compound  system  theory  remark  result
Si(100)-(2×1), with one H on each dimer atom  etch step (*Si)2(*SiH)SiH + MeOH(g) → (*Si)2(*SiH)Si(OCH3) + H2(g) (MeOH replacing H), 1.18 nm² cell  HSE06-D3(BJ)//r²SCAN+rVV10  not checked against measurements  adsorption energy before reaction (negative if bound) -0.28 eV; reaction energy (from the separated reactants to the separated products) -0.64 eV; reaction energy (from the separated reactants to the adsorbed products, before desorption) -0.71 eV; desorption energy of the gaseous product 0.08 eV
α-cristobalite SiO2 cut along the (101) plane and hydroxylated to 4.9 Q³ Si–OH groups per nm²  etch step (*O)2SiF2 + CHF3(g) → (*O)SiF3 + *OCHF2 (CHF3 breaking the Si-O back bond; once the site has reacted with 1 HF), 1.63 nm² cell  HSE06-D3(BJ)//r²SCAN+rVV10  not checked against measurements  adsorption energy before reaction (negative if bound) -0.23 eV; reaction energy (from the separated reactants to the product) 0.13 eV; reaction energy (from the separated reactants to the product, at the best site found) -0.01 eV
otherwise H-passivated Si(001)-2×1 surface  reaction H2O(g) → OH* + H* (dissociative adsorption) at the two atoms of one dimer (bare Ge and bare Ge), 2.36 nm² cell  RPBE//r²SCAN+rVV10  not checked against measurements  adsorption energy before reaction (negative if bound) -0.23 eV; reaction energy (from the separated reactants to the product) -0.90 eV